First-principles data

Compound & Symmetry & System & Theory & Remark & Result & experiment \\
\hline
ε-cobalt monosilicide & - & (001) slab, 8.8 Å thick layer & r2SCAN & - & work function 4.5 eV & CoSi (P213): work function = 4.87 eV (polycrystal) \\
antifluorite potassium chloroplatinate & #225 & (110) slab, 6.9 Å thick layer & PBEsol & - & calculated VBM–CBM gap 2.1 eV & - \\
AuAl & Pnma & (001) surface, 9.4 Å film & WC & doubtful: it includes the strain energy of another functional's geometry & surface energy per unit area 1.5 J/m2 & - \\
TaMoO4 & P-6m2 & - & rev-vdW-DF2 & doubtful & electronic density of states near the Fermi level (within about 0.4 eV) 0.343 states/eV per atom & - \\